reaction Mo((CH3)3CN)2(N(CH3)2)2(g) + 2 BH3(g) → Mo(s) + 2 BH2N(CH3)2(g) + 3 C2H4(g) + 2 HCN(g) + 3 H2(g) by r2SCAN+rVV10//rev-vdW-DF2 (remark: this method missed its lab check, putting depositions too far uphill) -> reaction energy (electronic) 3.99 eV, ΔG_rxn (200 °C, each gas at 1 bar) -1.57 eV, ΔG_rxn (300 °C, each gas at 1 bar) -2.57 eV, ΔG_rxn (400 °C, each gas at 1 bar) -3.57 eV
reaction Ru(C6H6)(chd)(g) + 5 CH3CH(CH3)OH(g) → Ru(s) + 5 CH3C(CH3)O(g) + 6 C2H4(g), chd: 1,3-cyclohexadiene by RPBE//rev-vdW-DF2 (remark: this method missed its lab check, putting depositions too far uphill) -> reaction energy (electronic) 2.17 eV, ΔG_rxn (200 °C, each gas at 1 bar) -3.03 eV, ΔG_rxn (300 °C, each gas at 1 bar) -3.97 eV, ΔG_rxn (400 °C, each gas at 1 bar) -4.91 eV
reaction Ir(CH2CHCH2)3(g) + 3/2 chd(g) → Ir(s) + 3/2 C6H6(g) + 3 CH3CHCH2(g), chd: 1,3-cyclohexadiene by r2SCAN+rVV10//rev-vdW-DF2 (remark: this method missed its lab check, putting depositions too far uphill) -> reaction energy (electronic) -2.51 eV, ΔG_rxn (200 °C, each gas at 1 bar) -4.31 eV, ΔG_rxn (300 °C, each gas at 1 bar) -4.66 eV, ΔG_rxn (400 °C, each gas at 1 bar) -5.01 eV
the reaction Ta((CH3)3CN)(N(CH3)2)3(g) + 3 SiH2Cl2(g) → TaSi2(s) + CH3C(CH2)CH3(g) + 2 CH3NCH2(g) + SiCl2(g) + 2 HCN(g) + 9/2 H2(g) + 4 HCl(g) by RPBE//rev-vdW-DF2 (remark: this method missed its lab check, putting depositions too far uphill) -> reaction energy (electronic) 9.63 eV, ΔG_rxn (200 °C, each gas at 1 bar) 1.47 eV, ΔG_rxn (300 °C, each gas at 1 bar) 0.02 eV, ΔG_rxn (400 °C, each gas at 1 bar) -1.43 eV
reaction Rh(hfac)(CO)2(g) + 2 CH3CH2OH(g) → Rh(s) + 2 CH2CO(g) + 3/2 C2H2(g) + 4 CO(g) + 6 HF(g), hfac: hexafluoroacetylacetonate by r2SCAN+rVV10//rev-vdW-DF2 (remark: this method missed its lab check, putting depositions too far uphill) -> reaction energy (electronic) 9.13 eV, ΔG_rxn (200 °C, each gas at 1 bar) 0.50 eV, ΔG_rxn (300 °C, each gas at 1 bar) -1.10 eV, ΔG_rxn (400 °C, each gas at 1 bar) -2.71 eV
the reaction Ru(acac)3(g) + 6 Al(CH3CH(CH2)CH3)3(g) → RuAl6(s) + Hacac(g) + 2 CH3CHCHC(CH3)O(g) + 18 CH3C(CH2)CH3(g) + 11/2 H2(g) + 2 H2O(g), Hacac: acetylacetone (enol), acac: acetylacetonate by RPBE//rev-vdW-DF2 (remark: this method missed its lab check, putting depositions too far uphill) -> reaction energy (electronic) 4.11 eV, ΔG_rxn (200 °C, each gas at 1 bar) -13.84 eV, ΔG_rxn (300 °C, each gas at 1 bar) -17.13 eV, ΔG_rxn (400 °C, each gas at 1 bar) -20.42 eV
the reaction Mo(PF3)6(g) + Si2H6(g) → MoSi2(s) + 6 PF3(g) + 3 H2(g) by RPBE//rev-vdW-DF2 (remark: this method missed its lab check, putting depositions too far uphill) -> reaction energy (electronic) 0.33 eV, ΔG_rxn (200 °C, each gas at 1 bar) -5.02 eV, ΔG_rxn (300 °C, each gas at 1 bar) -6.02 eV, ΔG_rxn (400 °C, each gas at 1 bar) -7.00 eV
reaction TiF4(g) + 5/2 [AlI3]2(g) + 7/2 H2(g) → TiAl(s) + 4 AlFI2(g) + 7 HI(g) by r2SCAN+rVV10//rev-vdW-DF2 (remark: this method missed its lab check, putting depositions too far uphill) -> reaction energy (electronic) 9.45 eV, ΔG_rxn (200 °C, each gas at 1 bar) 5.96 eV, ΔG_rxn (300 °C, each gas at 1 bar) 5.30 eV, ΔG_rxn (400 °C, each gas at 1 bar) 4.66 eV
the reaction Ru(acac)3(g) + 1/2 Si2H6(g) → RuSi(s) + 3 CH3CHO(g) + 3 C2H4(g) + 3 CO(g), acac: acetylacetonate by rev-vdW-DF2 (remark: this method missed its lab check, putting depositions too far uphill) -> reaction energy (electronic) 4.45 eV, ΔG_rxn (200 °C, each gas at 1 bar) -1.87 eV, ΔG_rxn (300 °C, each gas at 1 bar) -3.08 eV, ΔG_rxn (400 °C, each gas at 1 bar) -4.28 eV
reaction TiSi2(s) + SiCl4(g) → 3 Si(s) + TiCl4(g) by r2SCAN+rVV10//rev-vdW-DF2 (remark: this method missed its lab check, putting depositions too far uphill) -> reaction energy (electronic) -0.23 eV, ΔG_rxn (200 °C, each gas at 1 bar) -0.30 eV, ΔG_rxn (300 °C, each gas at 1 bar) -0.32 eV, ΔG_rxn (400 °C, each gas at 1 bar) -0.34 eV
reaction 10/13 Al3Ta(s) + Ta(CH3)3Cl2(g) → 0.4103 Al4C3(s) + 23/13 TaC(s) + 1/3 [AlCl3]2(g) + 9/2 H2(g) by RPBE//rev-vdW-DF2 (remark: this method missed its lab check, putting depositions too far uphill) -> reaction energy (electronic) -0.74 eV, ΔG_rxn (200 °C, each gas at 1 bar) -3.33 eV, ΔG_rxn (300 °C, each gas at 1 bar) -3.70 eV, ΔG_rxn (400 °C, each gas at 1 bar) -4.07 eV
reaction SiH3CH3(g) → SiC(s) + 3 H2(g) by r2SCAN+rVV10//rev-vdW-DF2 (remark: not checked against measurements) -> reaction energy (electronic) 0.08 eV, ΔG_rxn (200 °C, each gas at 1 bar) -1.11 eV, ΔG_rxn (300 °C, each gas at 1 bar) -1.29 eV, ΔG_rxn (400 °C, each gas at 1 bar) -1.48 eV
reaction 3 Ir(CH2CHCH2)(CO)3(g) + SiHCl3(g) + 5/2 H2(g) → Ir3Si(s) + 3 CH3CHCH2(g) + 9 CO(g) + 3 HCl(g) by rev-vdW-DF2 (remark: this method missed its lab check, putting depositions too far uphill) -> reaction energy (electronic) 4.93 eV, ΔG_rxn (200 °C, each gas at 1 bar) -1.30 eV, ΔG_rxn (300 °C, each gas at 1 bar) -2.54 eV, ΔG_rxn (400 °C, each gas at 1 bar) -3.75 eV
overall reaction Ni(CH2CHCH2)2 (g) + Si2H6 (g) → NiSi2 (s) + 3C2H2 (g) + 5H2 (g) by rev-vdW-DF2 (remark: this method missed its lab check, putting depositions too far uphill) -> reaction energy (electronic) 4.65 eV, ΔG_rxn (200 °C, each gas at 1 bar) 0.32 eV, ΔG_rxn (300 °C, each gas at 1 bar) -0.44 eV, ΔG_rxn (400 °C, each gas at 1 bar) -1.21 eV
reaction 13/15 Al3Ta(s) + TaCl5(g) → 14/15 Ta2Al(s) + 5/6 [AlCl3]2(g) by rev-vdW-DF2 (remark: this method missed its lab check, putting depositions too far uphill) -> reaction energy (electronic) -1.66 eV, ΔG_rxn (200 °C, each gas at 1 bar) -1.58 eV, ΔG_rxn (300 °C, each gas at 1 bar) -1.57 eV, ΔG_rxn (400 °C, each gas at 1 bar) -1.56 eV
reaction 2 Co(CO)4(g) + 1/2 Si2Cl6(g) + 3/2 H2(g) → Co2Si(s) + 8 CO(g) + 3 HCl(g) by r2SCAN+rVV10//rev-vdW-DF2 (remark: this method missed its lab check, putting depositions too far uphill) -> reaction energy (electronic) 6.14 eV, ΔG_rxn (200 °C, each gas at 1 bar) 1.27 eV, ΔG_rxn (300 °C, each gas at 1 bar) 0.34 eV, ΔG_rxn (400 °C, each gas at 1 bar) -0.58 eV
reaction TiCpCl3(g) + 2 SiH3CH3(g) → TiSi2(s) + 7/5 CpH(g) + 14/5 H2(g) + 3 HCl(g) by optB88-vdW//rev-vdW-DF2 (remark: this method missed its lab check, putting depositions too far uphill) -> reaction energy (electronic) 5.29 eV, ΔG_rxn (200 °C, each gas at 1 bar) 2.64 eV, ΔG_rxn (300 °C, each gas at 1 bar) 2.17 eV, ΔG_rxn (400 °C, each gas at 1 bar) 1.70 eV
reaction Rh(hfac)(CO)2(g) → RhF3(s) + 4 C(s) + CHF3(g) + 2 CO2(g), hfac: hexafluoroacetylacetonate by r2SCAN+rVV10//rev-vdW-DF2 (remark: this method missed its lab check, putting depositions too far uphill) -> reaction energy (electronic) -2.92 eV, ΔG_rxn (200 °C, each gas at 1 bar) -3.97 eV, ΔG_rxn (300 °C, each gas at 1 bar) -4.17 eV, ΔG_rxn (400 °C, each gas at 1 bar) -4.37 eV
reaction Ru(EtCp)(dmpd)(g) → Ru(s) + 9 C(s) + 5 CH4(g), dmpd: 2,4-dimethylpentadienyl by optB88-vdW//rev-vdW-DF2 (remark: this method missed its lab check, putting depositions too far uphill) -> reaction energy (electronic) -5.42 eV, ΔG_rxn (200 °C, each gas at 1 bar) -8.07 eV, ΔG_rxn (300 °C, each gas at 1 bar) -8.56 eV, ΔG_rxn (400 °C, each gas at 1 bar) -9.03 eV
reaction 8/3 RhAl(s) + Rh(acac)(CO)2(g) → 4/3 Al2O3(s) + 11/3 Rh(s) + 21/4 C(s) + 7/4 CH4(g), acac: acetylacetonate by RPBE//rev-vdW-DF2 (remark: this method missed its lab check, putting depositions too far uphill) -> reaction energy (electronic) -6.99 eV, ΔG_rxn (200 °C, each gas at 1 bar) -6.58 eV, ΔG_rxn (300 °C, each gas at 1 bar) -6.47 eV, ΔG_rxn (400 °C, each gas at 1 bar) -6.36 eV
reaction 7/3 Al3Sc(s) + Al(C2H5)3(g) → 2 Al4C3(s) + 7/3 ScH2(s) + 31/6 H2(g) by r2SCAN+rVV10//rev-vdW-DF2 (remark: this method missed its lab check, putting depositions too far uphill) -> reaction energy (electronic) -1.94 eV, ΔG_rxn (200 °C, each gas at 1 bar) -4.86 eV, ΔG_rxn (300 °C, each gas at 1 bar) -5.16 eV, ΔG_rxn (400 °C, each gas at 1 bar) -5.47 eV
reaction CoCp2(g) + AlI3(g) + 5 H2(g) → CoAl(s) + 2 CH3CHCH2(g) + 2 C2H4(g) + 3/2 I2(g) by optB88-vdW//rev-vdW-DF2 (remark: this method missed its lab check, putting depositions too far uphill) -> reaction energy (electronic) -0.47 eV, ΔG_rxn (200 °C, each gas at 1 bar) 0.72 eV, ΔG_rxn (300 °C, each gas at 1 bar) 0.79 eV, ΔG_rxn (400 °C, each gas at 1 bar) 0.89 eV
reaction 1/2 [CoCl2]2(g) + 3/2 Si2H6(g) → CoSi2(s) + SiCl2(g) + 9/2 H2(g) by optB88-vdW//rev-vdW-DF2 (remark: this method missed its lab check, putting depositions too far uphill) -> reaction energy (electronic) -2.45 eV, ΔG_rxn (200 °C, each gas at 1 bar) -4.27 eV, ΔG_rxn (300 °C, each gas at 1 bar) -4.60 eV, ΔG_rxn (400 °C, each gas at 1 bar) -4.94 eV
reaction 1/3 Ru(s) + RuH2(PF3)4(g) → 2/3 Ru2P(s) + 10/3 PF3(g) + 2 HF(g) by RPBE//rev-vdW-DF2 (remark: this method missed its lab check, putting depositions too far uphill) -> reaction energy (electronic) 1.67 eV, ΔG_rxn (200 °C, each gas at 1 bar) -1.62 eV, ΔG_rxn (300 °C, each gas at 1 bar) -2.27 eV, ΔG_rxn (400 °C, each gas at 1 bar) -2.91 eV